Calculated properties

HSE06 with spin-orbit coupling predicts that orthorhombic TlBiO3 (space group Pca2_1) has a relative weight of the Rashba component in the HSE06 conduction-band-edge spin texture of 0.00 %, a valley splitting at the valence band maximum (HSE06) of 0.000 meV and a HSE06 lowest direct band gap minus fundamental band gap, both including spin–orbit coupling of 0.00 eV.
HSE06 with spin-orbit coupling gives SbB3N3Cl3 (space group P21) a relative weight of the Rashba component in the HSE06 conduction-band-edge spin texture of 1 %, a single-axis share of the spin texture at the conduction band minimum in HSE06 of 54 %, a HSE06 overall share of conduction-band-edge spins along a single axis of 54 %, a valley splitting at the valence band maximum (HSE06) of 0.000 meV and a HSE06 lowest direct band gap minus fundamental band gap, both including spin–orbit coupling of 0.02 eV.